Computed values

r2SCAN+rVV10 run on α-In2Se3-structured AlGaS2Se monolayer ordered S-Al-Se-Ga-S from its bottom face, the polar form is the one with its fourfold metal below, in a form with sixfold metals and the middle anion off-centre, on the polar form's lattice (remark: not checked against measurements) finished: total-energy difference E − E(polar) = -61.88 meV per 5-atom cell
r2SCAN+rVV10 run on AlInS3 quintuple layer of α-In2Se3 type (S-In-S-Al-S from the top), the polar form is the one with its fourfold metal below, lowest form kept from a search in a 1×1 cell, on the polar form's lattice, space group P3m1 (remark: not checked against measurements; only roughly relaxed, and may have returned to the polar or another known form) finished: total-energy difference E − E(polar) = -5.00 meV per 5-atom cell, absolute electrostatic potential step across it = 1.97 V, thickness t between the top and bottom planes of atoms = 6.03 Å
HSE06 on r2SCAN+rVV10 geometries run on monolayer α-In2Se3-type In2Se2Te whose planes run Se, In, Se, In, Te from the bottom, polar form = fourfold metal below, reversed form = fourfold metal above, evaluated at the polar form's lattice (remark: not checked against measurements) finished: total-energy difference E − E(polar) = 1.10 meV per 5-atom cell, ΔV (vacuum above minus vacuum below) = 1.544 V
r2SCAN run on an α-In2Se3-type monolayer of Ga2Se2Te (Se-Ga-Te-Ga-Se from the bottom), in a form with both metals fourfold, on the polar form's lattice (remark: not checked against measurements; rough, as the gap is nearly or fully closed; the gap closes away from the polar form, so it's sensitive to the k-mesh; the polar form is unstable) finished: total-energy difference E − E(polar) = -101.17 meV per 5-atom cell
r2SCAN+rVV10 run on 1L Al2SSe2 (α-In2Se3 prototype, bottom→top Se-Al-S-Al-Se), in a form with both metals fourfold, on the polar form's lattice (remark: not checked against measurements) finished: total-energy difference E − E(polar) = 217.88 meV per 5-atom cell
LDA run on α-In2Se3-structured AlGaSSe2 monolayer ordered Se-Al-S-Ga-Se from its bottom face, relative to polar (tetrahedral site at bottom), AbCaB stacking with both metal sites octahedral and the middle anion centred, polar lattice (remark: not checked against measurements) finished: total-energy difference E − E(polar) = 202.08 meV per 5-atom cell